At the r2SCAN+rVV10 level, interstitial H at the coincidence interface of NiAl(110) with two sheets of graphene (1 solute per 1.04 nm², 9:20 surface-cell coincidence, twist 30°, graphene strain 0.8% and -1.2%) (remark: not checked against measurements; an idealized interface, with no sites tried inside the graphene) shows a free-surface segregation energy from an interstitial site in bulk NiAl (negative if bound) (solute on the graphene fracture surface) of 0.77 eV.